Calculated properties

With hybrid DFT (HSE06), we obtain for RbLuO2 (R-3m, rhombohedral) a theoretical density of 6.463 g cm⁻³, a mean nearest-neighbour distance of 2.342 Å, an a-axis lattice constant of 3.451 Å, a lattice constant c of 21.85 Å and an average nearest-neighbor distance at the 2-coordinate Rb site of 2.542 Å. As measured, it has a density of 7.6 g/cm³ and a = 3.4, c = 19.15 Å (α-NaFeO2 type).

With PET-OMat-S (machine-learned potential), we obtain for MgSnPBi (I212121) a bulk modulus K of 38 GPa.

Calculations on C18H8N4O2 (P2_1/c, monoclinic) (at 2 GPa) with DSH yield a calculated lowest direct bandgap of 2.710 eV.

Calculations on Sr2Rh2GeSi (P4mm) (-1% biaxial strain in the (001) plane) with DFT (r2SCAN) (remark: doubtful) yield a strain energy of 2.180 meV atom⁻¹.